| Formula | Space group | Method | Atomic volume [Å³/atom] |
|---|---|---|---|
| ordered In0.75Al0.25P | Pmm2 | PET-OMat-S (machine-learned potential) | 25 |